DFT results

1. monoclinic HfO$_2$ in P2$_1$/c, monoclinic, Nb$_\text{Hf}$–F$_\text{i}$ complex, charge -1, spin 1/2, about C1 symmetry, nucleus: Hf with 7 O at 2.05 to 2.26 Å, 3.42 Å from the atom with the most spin: PBEsol on HSE06 geometries (remark: hardly checked against measurements for such a metal; the isotropic part lacks core polarization) A$_{iso}$(¹⁷⁷Hf) 9.26 MHz, dipolar ¹⁷⁷Hf hyperfine coupling constant T (A∥ = a$_{iso}$ + 2T) 0.78 MHz